When the reaction MoO2F2* + Si* → MoO2F* + SiF* on the Mo(110) surface is calculated with RPBE//rev-vdW-DF2 (remark: this method puts whole depositions too far uphill), the reaction energy with each species adsorbed separately is -0.60 eV.
When substitutional Sn on the Zn site (SnZn) in ZnSe is calculated with HSE06, the maximum stable charge state is 2 e and the lowest stable charge state is 0.00 e.
When the Mg–Cl pair (neutral atoms, isolated) (different orbitals for different spins, lowest state found) is calculated with scalar-relativistic r2SCAN, the net unpaired electron count at an internuclear distance of 0.9 Å is 1, the net unpaired electron count at an internuclear distance of 1 Å is 1, the net unpaired electron count at an internuclear distance of 1.1 Å is 1, the net unpaired electron count at an internuclear distance of 1.2 Å is 1, the net unpaired electron count at an internuclear distance of 1.3 Å is 1 and the net unpaired electron count at an internuclear distance of 1.4 Å is 1.
We ran HSE06 on Ir at an interstitial site (Ir_i) in β-Si3N4 (total magnetization (μB): 1 for q = 0, 0 for q = -1) and found that its charge-state transition level (0/1-) referenced to the VBM is 3.29 eV and its charge-state transition level (0/1-) under the CBM is 2.48 eV.
When the wet-etch reaction in which aqueous HF2⁻ breaks the Si-Si bond of silicon modeled as a SiH2(OH)-Si(SiH3)3 cluster (3 extra explicit H2O, [etchant] = 1 M, associative pathway) is calculated with r2SCAN-D4/SMD//B3LYP-D4 (remark: this method missed its lab check), the relative Gibbs energy of the pre-reactive complex (25 °C, separated reactants as zero) is 12.1 kJ mol⁻¹, the Gibbs free energy of the first transition state (Si-F bond formation and 2 H transfers) relative to the separated reactants at 25 °C is 42.8 kJ mol⁻¹, the ΔG of the first intermediate (adduct) vs. separated reactants at 25 °C is 27.0 kJ mol⁻¹, the ΔG(TS2, Si–Si cleavage) vs. separated reactants at 25 °C is 29.2 kJ mol⁻¹, the relative free energy of the bond-cleaved second intermediate bearing a new group on its center (25 °C, sum of isolated reactants set to zero) is 10.6 kJ mol⁻¹ and the Gibbs energy ΔG of transition state 3 (hydrogen transfer step) with respect to infinitely separated reactants at 25 °C is 15.4 kJ mol⁻¹.
When Ag at an interstitial site (Ag_i) in polar orthorhombic HfO2 in #29 is calculated with DD-RSH-CAM (remark: this charge state isn't settled), the closest silver–oxygen distance, charge state -3 is 2.32 angstrom.
We ran HSE06 (partly with r2SCAN force constants) + T-matrix and Boltzmann transport on substitutional Si on the P site (SiP) in cubic BP (q = -1, n_def = 1 × 10²⁰ cm⁻³, no scattering by free carriers) (remark: the same calculation in r2SCAN missed its lab check on dopants that give free carriers; the change in the bonds probably reaches beyond the atoms calculated) and found that its lattice contribution to the thermal conductivity at 200 K is 930 W/(m K), its lattice contribution to the thermal conductivity at 400 K is 335 W/(m K) and its lattice contribution to the thermal conductivity at 600 K is 204 W/(m K).
When an O atom (bonded to 4 In; 3.49 Å from the defect) at interstitial H (charge -1; as a hydroxyl; nearest metals In at 2.6 Å, In at 2.6 Å, In at 3.2 Å, Ga at 3.2 Å and In at 3.3 Å) in amorphous In-Ga oxide (In:Ga = 3:1) is calculated with LAK on r2SCAN geometries (remark: such values missed their lab check; a learned potential made the glass; it may ionize in a larger cell; metals trap two of the electrons, and in HSE06 such forms are almost never as stable as charge +1), the C_Q (e²qQ/h) of ¹⁷O is -1.59 MHz.
We ran PBE0-D3(BJ)/SMD//B3LYP-D4 with no outer waters on the aqueous conversion of [Ge(C3H3O4)(OH)3] (tetrahedral, singlet, ligand bound by 1 carboxyl O, protonated at carboxyl O) to [Ge(C3H2O4)(OH)2(H2O)2] (octahedral, singlet, ligand bound by 2 carboxyl O) (balanced by liquid water; ligand, in any protonation state: malonate) (remark: not checked against measurements) and found that its ΔG°(25 °C) is 27.6 kJ mol⁻¹.
We ran HSE06+rVV10 on r2SCAN+rVV10 geometries on individual Ru atom on a free-standing 1H-WS2 monolayer in which O occupies one S site of the upper S plane (remark: not checked against measurements; assumes that the spin changes freely) and found that its activation energy for passing through the sheet from above, starting from the landing site is 3.40 eV and its out-of-plane diffusion barrier across the sheet from the bottom side, from the landing site is 3.72 eV.
We ran HSE06-D3(BJ)//r2SCAN+rVV10 on 2,2,6,6-tetramethyl-3,5-heptanedione (enol) adsorbed on model SiOCH: methylated a-SiO2, 2.8 Si-CH3 nm⁻², 1.4 OH nm⁻² (1.45 nm² supercell) (remark: not checked against measurements; one patch of a glass that a learned potential made; the slab may have a lower form) and found that its molecular adsorption energy (negative if bound) is -1.16 eV.
When dissociative electron attachment to gas-phase TaF3Cl2 yielding Cl⁻ and TaF3Cl is calculated with r2SCAN-D4//ωB97X-D3(BJ) (remark: not checked against measurements), the 0 K thermochemical limit for the reaction is 0.72 eV.
When a surface Cu atom (bonded to 9 Cu, and to I of the adsorbate; level with the adsorbate-free surface's top heavy atom; one of 4 alike) beside intact adsorbed SiH2I2 on bare Cu(111) surface (adsorbate coverage of 1.14 per nm²) is calculated with RPBE ΔSCF on r2SCAN+rVV10 geometries (remark: its lab check passed, but had no case like this; partly dissociated, with a bond stretched by over 18%; at best metastable, as a reacted form is lower), the binding energy E_b of the copper 2p3/2 level with respect to the Fermi energy after calibration to one experimental line is 932.72 eV and the Cu 2p3/2 core-level shift with respect to the substrate line is -0.09 eV.
When a shorted KNbO3 FeCAP (P4mm phase, (001) orientation) with MoO2-terminated SrMoO3(001) on both sides (17 cation planes thick, ending in KO, cubic perovskite SrMoO3 strained to fit the film, abrupt single-domain model, planes counted from the interface that the polarization points away from) is calculated with r2SCAN+rVV10 (remark: not checked against measurements), the DOS at the Fermi level in cation layer 7 is 0.00025 per eV per cation, the DOS at the Fermi level in cation layer 8 is 0.021 per eV per cation, the DOS at the Fermi level in cation layer 9 is 0.00067 per eV per cation, the DOS at the Fermi level in cation layer 10 is 0.068 per eV per cation, the DOS at the Fermi level in cation layer 11 is 0.0016 per eV per cation and the DOS at the Fermi level in cation layer 12 is 0.15 per eV per cation.
We ran r²SCAN on LiTaO3 in #161 (LiNbO3-type structure, in hydrostatic tension) and found that its lowest phonon frequency on a small supercell's q-grid at mean linear strain ε = 4.5% (zone-centre acoustic modes omitted, negative for an unstable mode) is 2.34 THz.
We ran r2SCAN+rVV10 on the reaction Hf(NMe2)4 → Hf(NMe2)3* + NMe2* (Hf(NMe2)4 = tetrakis(dimethylamido)hafnium) at a full inhibitor layer of hexamethyldisilazane (bound by SiMe3(NHSiMe3) → Si2C6H18N* + ½ H2; 1.9 per nm²) on pristine Ru(0001) (1.57 nm² supercell) (remark: not checked against measurements; the inhibitors move aside, over an unknown barrier) and found that its energy change of reaction from isolated reactants to adsorbed products is 0.03 eV.
When hydrogen transfer from adsorbed Si3H8 to the Si-terminated (10-11) surface of hexagonal MoSi2 to form adsorbed SiH3SiHSiH3 is calculated with harmonic transition-state theory on RPBE//rev-vdW-DF2 (remark: the saddle is mainly another motion than the bond's breaking; the reactant is unbound in this method, so this means little), the decadic logarithm of the forward rate coefficient in s⁻¹ at 200 °C is 8.5, the decadic logarithm of the forward rate coefficient in s⁻¹ at 300 °C is 9.1 and the decadic logarithm of the forward rate coefficient in s⁻¹ at 400 °C is 9.6.
We ran RPBE on a 4-atom Au cluster on bare θ-TaN(0001), ending in Ta (lowest form found, unreacted with the surface) (remark: the same calculation in r2SCAN+rVV10 missed its lab check) and found that its average adatom–adatom binding energy per atom of the cluster, isolated-adatom reference (positive = attractive) is -0.13 eV, its energy to remove one atom from the cluster as an isolated adatom is -0.26 eV, its excess energy per atom relative to the bulk metal is -1.03 eV, its average energy per atom needed to remove all atoms of the cluster from the surface to vacuum as free atoms is 3.48 eV and its dissociation energy into adsorbed 2-atom and 2-atom clusters is -0.25 eV.
When substitutional Ti on the In site paired with a vacant In site (TiIn–VIn) in bixbyite In2O3 in #206 (charge -1, spin 1/2, on the In site with 6 O at a mean 2.18 Å and the In site with 6 O at a mean 2.19 Å, about C1 symmetry, nucleus: In with 6 O at 2.10 to 2.27 Å, 2.27 Å from the atom with the most spin) is calculated with r2SCAN on HSE06 geometries (remark: this charge is never the stable one), the C_Q(¹¹⁵In) is -97.8 MHz and the site spin magnetisation (Voronoi-cell integration) is -0.006 electrons.
When the gas-phase electron–SiF(NH2)2 collision process yielding the Si(NH2)2⁺ fragment ion, a neutral F atom and 2 free electrons is calculated with PBE0-D3(BJ)//ωB97X-D3(BJ) (remark: not checked against measurements), the 0 K thermochemical limit for the reaction is 12.64 eV.
We ran RPBE-D3//r2SCAN+rVV10 on HfCp2Me2 adsorbed on hydroxylated α-Al2O3(0001), with 15.3 bridging OH per nm² (non-dissociative adsorption, θ = 0.73 nm⁻²) (remark: not checked against measurements) and found that its E_ads (negative for stable adsorption) is -0.95 eV.
We ran r²SCAN on InP in #216 (constant hydrostatic P = 8 GPa, tension ∥ [100], other σ_ij relaxed, σ and ε referenced to the state under P alone) and found that its length of the most stretched In–P bond at 0% tensile strain is 2.478 angstrom, its length of the most stretched In–P bond at 1% tensile strain is 2.479 angstrom, its length of the most stretched In–P bond at 2.5% tensile strain is 2.482 angstrom, its length of the most stretched In–P bond at 5% tensile strain is 2.488 angstrom, its length of the most stretched In–P bond at 7.5% tensile strain is 2.495 angstrom and its length of the most stretched In–P bond at 10% tensile strain is 2.504 angstrom.
When H at an interstitial site (H_i) in GaAs (charge 0, spin 1/2, about C3v symmetry, nucleus: As with 4 Ga at 2.43 to 2.45 Å, 4.58 Å from the atom with the most spin, mean of 3 alike) is calculated with DD-PBE0 on HSE06 geometries (remark: this charge is never the stable one), the ⁷⁵As nuclear quadrupole coupling constant is -12.9 MHz and the site spin magnetisation (Voronoi-cell integration) is 0.029 electrons.
When the gas-phase reaction RuCp(dmpd) → RuCp + dmpd (dmpd: 2,4-dimethylpentadienyl) is calculated with ωB97M(2)//PBE0-D3(BJ) (remark: not checked against measurements; far from the other functionals), the bond dissociation energy at 298 K (as an enthalpy) is 557.6 kJ mol⁻¹.